DFT results

Formula & Symmetry & System & Functional & Result & measured \\
\hline
ZrNBr & - & sheet & DFT (LDA) & IP 6.6 eV & - \\
InSe & P63/mmc & - & DFT-PBEsol & formation enthalpy -0.4 eV atom⁻¹ & InSe (rhombohedral, R3m): formation enthalpy -118 kJ/mol (298 K) \\
RhSb₃ & Im3̄, No. 204 & +2.4% biaxial strain in the (001) plane & DFT-PBE & calculated bandgap energy 0.0 eV & - \\
Ag2InSn & Cmmm & - & DFT (r2SCAN) & cell volume per atom 21 A^3/atom & - \\